First-principles data

Crystal, Space group, Case, Functional, Remark, Result
reaction (CH3)2NNH2* → N(CH3)2* + NH2* on Rh(111) precovered with 1.3 hfac per nm², -, "1.57 nm² cell, hfac: hexafluoroacetylacetonate", rev-vdW-DF2, this method missed its lab check on clean surfaces' barriers; any barrier to entering the layer is left out, transition-state energy referenced to the vapour-phase reactant -1.58 eV
In2O3 in the amorphous state, -, "In atom (bonded to 4 O; 2.94 Å from the defect) at interstitial H (charge +1; as a hydroxyl; nearest metals In at 2.4 Å, In at 2.7 Å, In at 2.8 Å, In at 2.9 Å and In at 3.7 Å)", HSE06 on r2SCAN geometries, "such values missed their lab check, which had only other elements; a learned potential made the glass", ¹¹⁵In quadrupole coupling C_Q (eQV_zz/h) 234 MHz
aqueous cleavage of the Ge-O bond of GeH(GeH3)2-OH (a cluster model of germanium) by water, -, "associative pathway in pure water, 3 extra explicit H2O", LC-ωPBE-D3(BJ)/SMD//B3LYP-D4, this method missed its lab check; the change with temperature is unreliable, lg(k/s⁻¹) per bond from Eyring theory in pure H2O at 80 °C -3.4; lg(k/s⁻¹) per bond from Eyring theory in pure H2O at 160 °C -1.9
a-InGaO (In:Ga = 1:5), -, "O atom (bonded to 1 In and 2 Ga; 3.38 Å from the defect) at interstitial H (charge -1; as H on metal; nearest metals In at 1.8 Å, Ga at 2.5 Å, Ga at 2.7 Å, Ga at 2.9 Å and Ga at 3.0 Å)", HSE06 on r2SCAN geometries, such values missed their lab check; a learned potential made the glass; usually not the lowest form at this charge, ¹⁷O C_Q 5.46 MHz
a-InZnO (In:Zn = 1:2), -, "O atom (bonded to 1 In and 3 Zn; 3.31 Å from the defect) at an O vacancy (charge +2; the missing O was bonded to 2 In and 2 Zn; nearest metals Zn at 2.1 Å, Zn at 2.3 Å, In at 2.4 Å, In at 2.4 Å and Zn at 2.8 Å)", LAK on r2SCAN geometries, such values missed their lab check; a learned potential made the glass; includes a lasting rearrangement of the glass, ¹⁷O C_Q 3.45 MHz
amorphous Si3N4 with 4.3 NH2 and 4.3 NH per nm², -, "etch step (*N)2(*NH)Si(NH2) + HF(g) → (*N)2(*NH)SiF + NH3(g) (HF replacing NH2), at the Si that starts bonded to N at 1.71, N at 1.71, N at 1.81 and N at 1.85 Å, whose 1.71 Å bond breaks, 1.16 nm² cell", transition-state theory on RPBE//r2SCAN+rVV10, "r2SCAN+rVV10 missed its lab check on barriers; a proton is already shared or passed in the adsorbed state; its edge-sharing tetrahedra may be unusually reactive; one patch of a glass that a learned potential made; one site of one small amorphous model; other bonds change too; the surface is metastable, as it has a lower form", log10(k/s⁻¹) for barrier crossing from the adsorbed state at 25 °C -5.6; log10(k/s⁻¹) for barrier crossing from the adsorbed state at 250 °C 2.3; log10(k/s⁻¹) for barrier crossing from the adsorbed state at 600 °C 6.5
α-Al2O3, R-3c, "Si on Al's site next to Y on Al's site, in its lowest form at each charge", r2SCAN meta-GGA, not checked against measurements, "(+1/−1) level relative to the valence band maximum 5.88 eV; dε(+1/-1)/dP, referenced to the VBM 43 meV/GPa; pressure coefficient of E_C − ε(+1/-1) 6 meV/GPa"
the aqueous cleavage of the Si-H bond of SiH(OH)2-H by water, -, "3 further explicit waters, in pure water, associative path", PBE0-D3(BJ)/SMD//B3LYP-D4, this method missed its lab check; the change with temperature is unreliable, lg(k/s⁻¹) per bond from Eyring theory in pure H2O at 80 °C -2.0; lg(k/s⁻¹) per bond from Eyring theory in pure H2O at 160 °C -0.8
polar orthorhombic (Pca21) Hf0.5Zr0.5O2 with Zn on 6.25% of the cation sites and W on 6.25% of the cation sites, -, "stress-free, one quasi-random Hf14Zr14Zn2W2O64 cell", DFT-LDA, not checked against measurements, a lattice parameter 5.188 angstrom; unit-cell parameter b 4.975 angstrom; c 5.003 angstrom
electron-induced fragmentation of a free Co(OAc)3 molecule into Co(OAc)2 + OAc⁺ + 2e⁻ with the ion in a rearranged structure, -, -, PBE0-D3(BJ)//ωB97X-D3(BJ), not checked against measurements, 0 K thermochemical threshold energy 9.77 eV
O interstitial in amorphous In-Ga-Zn-O (In:Ga:Zn = 1:3:6), -, "site where the defect resides as a peroxide in charge state 0, first O coordinated by Zn (1.92, 1.95, 2.24 Å), second O by Zn (1.98, 2.10 Å), Fermi level at the conduction band minimum, relative to ½O2", HSE06 (relaxed in HSE06), "a learned potential made the glass; not checked against measurements, and a related check on crystals missed; one site in one model; includes a lasting rearrangement of the glass", formation energy in charge state -1 -0.35 eV; formation energy in charge state -2 -1.71 eV
"hydroxylated monoclinic HfO2(-111), with 2.3 terminal OH and 2.3 bridging OH per nm², then modified (added HF: 0.8 per nm²)", -, "recoil ejection of F from the surface, kick along the outward normal to the F atom, which has 1 F-Hf bond to the surface and lies 0.16 Å below the highest atom, 1.31 nm² cell at 0 K", r2SCAN molecular dynamics, "not checked against measurements; it probably comes clear as an ion, and the cost of making it neutral is counted; from the kinematics of one elastic head-on hit from behind, so not a sputtering threshold", lowest helium-ion bombardment energy capable of producing the threshold recoil 13.6 eV; lowest neon-ion bombardment energy capable of producing the threshold recoil 7.85 eV; lowest argon-ion bombardment energy capable of producing the threshold recoil 8.97 eV; lowest krypton-ion bombardment energy capable of producing the threshold recoil 13.0 eV; lowest xenon-ion bombardment energy capable of producing the threshold recoil 17.7 eV; electron beam energy at the knock-on threshold 63.9 keV
"4H-SiC(0001), with one OH on each top Si atom", -, "ordered monolayer of the aminosilane C15H35NOSi (O-H* + R-SiMe2(NMe2) → O-SiMe2R* + HNMe2, R = 11-hydroxyundecyl), 2.44 molecules per nm², 1 per cell", optB88-vdW on rev-vdW-DF2 geometries, "this kind of calculation missed its lab check; on the hexagonally stacked one of this polytype's two terraces; such changes were mostly too negative; the uncoated slab has two close forms, which differ in work function", "change in work function after coating, taken as the vacuum-level step with band bending neglected 0.62 eV"
Ge(111) whose top-layer Ge atoms each carry one H, -, "etch step (*Ge)GeBr3 + Br2(g) → *GeBr + GeBr4(g) (Br2 breaking the last Ge-Ge back bond; once the site has reacted with 2 HBr), cell area 1.25 nm²", r2SCAN+rVV10, not checked against measurements, reactant adsorption energy before reaction (negative means binding) -0.48 eV; reaction energy from the separated reactants to the separated products -1.84 eV
Ir_3/m-ZrO2(-111) (clean surface), -, most stable structure that is 3D or stands on the surface, r2SCAN+rVV10, -, "shortest Ir-Ir bond length in the cluster 2.31 angstrom; distance to the nearest surface O atom 2.07 angstrom; net Bader charge of the cluster -0.04 e; cluster-projected net spin moment, Hirshfeld scheme 1.0 Bohr magnetons; E_adh, frozen free-cluster reference (positive = bound) 6.36 eV"
the gas-phase ligand exchange RhHF5 + AlH3 → RhH2F4 + AlH2F, -, -, ωB97X-D3(BJ), "a species has a lower, rearranged form", "bond length r(Rh–F) (reactant 1, reacting bond) 1.90 angstrom; Mayer bond order (MBO) of the reactive Rh–F bond in the first reactant 0.77; Hirshfeld partial charge on the Rh atom of the first reactant 0.92 e"